- Ti (Fm-3m), (110) surface, 8.6 Å film: PBEsol work function Φ 3.35 eV; vs experiment: Ti (P63/mmc): work function = 4.16 eV (thermionic)
- rhombohedral ZnSiS$_3$ (R3m, rhombohedral), two-dimensional (2D) nanosheet, number of layers: 1: optB88-vdW density of states within about 0.2 eV of the Fermi energy 0.256 states/eV per atom
- orthorhombic ordered Ta$_{0.5}$Nb$_{0.5}$P (Imm2, orthorhombic), (100) face, 8.3 Å thick film: PET-OMat-S (machine-learned potential) surface energy γ 2.60 J/m2
- orthorhombic FeTeS (Pmn2$_1$, orthorhombic): PBE volume 17.7 A^3/atom
- rhombohedral Ti$_2$Pt$_2$AlP (R3m, rhombohedral), cobalt atom occupying a platinum lattice site (next to 1 Al, 3 P and 4 Ti), substitution level 1/8: PBEsol ΔE$_{sub}$ 0.57 eV
- TiV2WO10 (Pmn21): PBEsol (remark: doubtful) direction-averaged hole mass m$_h$ (harmonic mean) 2.172 m_e
- trigonal Sc$_2$InN$_3$ (P$\bar{3}$m1, trigonal), (10$\bar{1}$0) face, 5.6 Å thick film: r2SCAN surface energy γ 2.95 J/m2
- rhombohedral CaPbS$_2$ (R$\bar{3}$m, rhombohedral), scandium atom occupying a calcium lattice site, substitution level 1/7: MACE-MPA-0 (machine-learned potential) ΔE$_{sub}$ 0.62 eV